Compound & System & Theory & Remark & Result \\
\hline
amorphous InGaZnO4 (cooled at 3 K/ps) & O atom (neighbours Zn at 1.92 Å (which has 4 O), Zn at 1.94 Å (4 O), Zn at 2.12 Å (4 O), In at 2.12 Å (5 O)), defect-free, quenched sample 4, 1 eV broadening, energy scale calibrated to ZnO's measured peak & r2SCAN with half a core hole & such values missed their lab check; a learned potential made the glass & O K-edge onset energy (σ = 0.25 Mb) 532.12 eV; centroid energy of the O K-edge absorption spectrum between 528 and 548 eV 538.90 eV; X-ray energy at which the O K-edge absorption has its only peak 535.5 eV \\
amorphous multicomponent oxide with In, Ga and Zn cations in a mole ratio of 2:1:2 & O atom (neighbours Zn at 1.97 Å (which has 4 O), Zn at 2.04 Å (5 O), In at 2.11 Å (5 O), In at 2.18 Å (6 O)), defect-free, quenched sample 4, 1 eV broadening, energy scale calibrated to ZnO's measured peak & r2SCAN with half a core hole & such values missed their lab check; a learned potential made the glass & O K-edge onset energy (σ = 0.25 Mb) 531.97 eV; centroid energy of the O K-edge absorption spectrum between 528 and 548 eV 538.76 eV; O K-edge XANES peak energy (peak 1 of 2) 534.5 eV; O K-edge XAS peak position (peak 2 of 2) 538.2 eV \\
amorphous Ga2O3 & O atom (neighbours Ga at 1.83 Å (which has 4 O), Ga at 1.99 Å (5 O), Ga at 2.09 Å (5 O), Ga at 2.09 Å (5 O)), defect-free, quenched sample 3, 1 eV broadening, energy scale calibrated to ZnO's measured peak & r2SCAN with half a core hole & such values missed their lab check; a learned potential made the glass & O K-edge onset energy (σ = 0.25 Mb) 533.32 eV; centroid energy of the O K-edge absorption spectrum between 528 and 548 eV 539.58 eV; O K-edge XANES peak energy (peak 1 of 2) 535.0 eV; O K-edge XAS peak position (peak 2 of 2) 538.5 eV \\
amorphous multicomponent oxide with In, Ga and Zn cations in a mole ratio of 1:1:4 & O atom (neighbours Ga at 1.86 Å (which has 4 O), Zn at 1.93 Å (4 O), In at 2.28 Å (5 O), In at 2.63 Å (4 O); 2.73 Å from the defect) at an O vacancy (charge 0; the missing O was bonded to 2 In and 2 Zn; nearest metals In at 1.8 Å, In at 2.2 Å, Zn at 2.4 Å, Zn at 3.0 Å and Zn at 3.4 Å), 1 eV broadening, energy scale calibrated to ZnO's measured peak & LAK with a full core hole on r2SCAN geometries & such values missed their lab check; a learned potential made the glass; it may ionize in a larger cell & O K-edge onset energy (σ = 0.25 Mb) 531.53 eV; centroid energy of the O K-edge absorption spectrum between 528 and 548 eV 537.80 eV; O K-edge XANES peak energy (peak 1 of 2) 534.6 eV; O K-edge XAS peak position (peak 2 of 2) 544.1 eV \\
amorphous multicomponent oxide with In, Ga and Zn cations in a mole ratio of 3:1:1 & O atom (neighbours Ga at 1.83 Å (which has 4 O), Ga at 2.06 Å (5 O), In at 2.07 Å (5 O)), defect-free, quenched sample 3, 1 eV broadening, energy scale calibrated to ZnO's measured peak & r2SCAN with half a core hole & such values missed their lab check; a learned potential made the glass & O K-edge onset energy (σ = 0.25 Mb) 531.52 eV; centroid energy of the O K-edge absorption spectrum between 528 and 548 eV 538.95 eV; O K-edge XANES peak energy (peak 1 of 3) 535.0 eV; O K-edge XAS peak position (peak 2 of 3) 540.1 eV; O K-edge absorption peak energy (3rd of 3 peaks) 544.0 eV \\
amorphous multicomponent oxide with In, Ga and Zn cations in a mole ratio of 4:1:1 & O atom (neighbours Zn at 1.92 Å (which has 4 O), In at 2.16 Å (6 O), In at 2.17 Å (6 O), In at 2.24 Å (5 O)), defect-free, quenched sample 4, 1 eV broadening, energy scale calibrated to ZnO's measured peak & r2SCAN with half a core hole & such values missed their lab check; a learned potential made the glass & O K-edge onset energy (σ = 0.25 Mb) 532.01 eV; centroid energy of the O K-edge absorption spectrum between 528 and 548 eV 538.40 eV; O K-edge XANES peak energy (peak 1 of 2) 533.6 eV; O K-edge XAS peak position (peak 2 of 2) 538.2 eV \\
In-Zn-O in the amorphous phase (In:Zn at. ratio 1:3) & O atom (neighbours Zn at 1.88 Å (which has 3 O), Zn at 2.06 Å (4 O), Zn at 2.06 Å (4 O), In at 2.19 Å (6 O)), defect-free, quenched sample 4, 1 eV broadening, energy scale calibrated to ZnO's measured peak & r2SCAN with half a core hole & such values missed their lab check; a learned potential made the glass & O K-edge onset energy (σ = 0.25 Mb) 531.78 eV; centroid energy of the O K-edge absorption spectrum between 528 and 548 eV 538.61 eV; O K-edge XANES peak energy (peak 1 of 3) 533.5 eV; O K-edge XAS peak position (peak 2 of 3) 536.4 eV; O K-edge absorption peak energy (3rd of 3 peaks) 546.8 eV \\
amorphous multicomponent oxide with In, Ga and Zn cations in a mole ratio of 5:1:3 & O atom (neighbours Zn at 2.11 Å (which has 4 O), In at 2.12 Å (5 O), Zn at 2.20 Å (5 O), In at 2.32 Å (5 O); 2.54 Å from the defect) at an O vacancy (charge +2; the missing O was bonded to 3 In; nearest metals In at 2.3 Å, In at 2.6 Å, In at 2.6 Å, Zn at 2.9 Å and In at 2.9 Å), 1 eV broadening, energy scale calibrated to ZnO's measured peak & r2SCAN with half a core hole & such values missed their lab check; a learned potential made the glass & O K-edge onset energy (σ = 0.25 Mb) 530.72 eV; centroid energy of the O K-edge absorption spectrum between 528 and 548 eV 538.05 eV; O K-edge XANES peak energy (peak 1 of 2) 534.2 eV; O K-edge XAS peak position (peak 2 of 2) 537.2 eV \\
amorphous multicomponent oxide with In, Ga and Zn cations in a mole ratio of 1:1:2 & mean spectrum of 32 random O atoms, defect-free, 1 eV broadening, energy scale calibrated to ZnO's measured peak & LAK with a full core hole on r2SCAN geometries & such values missed their lab check; a learned potential made the glass & O K-edge onset energy (σ = 0.25 Mb) 531.96 eV; centroid energy of the O K-edge absorption spectrum between 528 and 548 eV 538.51 eV; X-ray energy at which the O K-edge absorption has its only peak 534.5 eV \\
In-Zn-O in the amorphous phase (In:Zn at. ratio 1:1) & O atom (neighbours Zn at 1.90 Å (which has 4 O), Zn at 2.04 Å (4 O), In at 2.11 Å (6 O), In at 2.21 Å (6 O)), defect-free, quenched sample 1, 1 eV broadening, energy scale calibrated to ZnO's measured peak & LAK with a full core hole on r2SCAN geometries & such values missed their lab check; a learned potential made the glass & O K-edge onset energy (σ = 0.25 Mb) 531.77 eV; centroid energy of the O K-edge absorption spectrum between 528 and 548 eV 538.61 eV; O K-edge XANES peak energy (peak 1 of 2) 535.3 eV; O K-edge XAS peak position (peak 2 of 2) 538.3 eV \\
amorphous-phase In$_{2}$O$_{3}$ & O atom (of a hydroxyl; neighbours In at 2.18 Å (which has 6 O), In at 2.23 Å (5 O), In at 2.36 Å (6 O); H at 0.984 Å; 0.98 Å from the defect) at interstitial H (charge +1; as a hydroxyl; nearest metals In at 2.5 Å, In at 2.6 Å, In at 2.9 Å, In at 3.1 Å and In at 3.3 Å), 1 eV broadening, energy scale calibrated to ZnO's measured peak & r2SCAN with half a core hole & such values missed their lab check; a learned potential made the glass; the structure isn't a minimum in HSE06 & O K-edge onset energy (σ = 0.25 Mb) 533.61 eV; centroid energy of the O K-edge absorption spectrum between 528 and 548 eV 539.60 eV; O K-edge XANES peak energy (peak 1 of 2) 535.4 eV; O K-edge XAS peak position (peak 2 of 2) 539.9 eV \\
In-Ga-O in the amorphous phase (In:Ga at. ratio 1:1) & O atom (neighbours Ga at 1.90 Å (which has 5 O), Ga at 2.01 Å (5 O), Ga at 2.07 Å (5 O), In at 2.26 Å (6 O)), defect-free, quenched sample 1, 1 eV broadening, energy scale calibrated to ZnO's measured peak & r2SCAN with half a core hole & such values missed their lab check; a learned potential made the glass & O K-edge onset energy (σ = 0.25 Mb) 532.52 eV; centroid energy of the O K-edge absorption spectrum between 528 and 548 eV 539.25 eV; O K-edge XANES peak energy (peak 1 of 4) 534.6 eV; O K-edge XAS peak position (peak 2 of 4) 538.7 eV; O K-edge absorption peak energy (3rd of 4 peaks) 540.8 eV; location of the 4th of 4 maxima in the O K-edge absorption cross-section 544.0 eV \\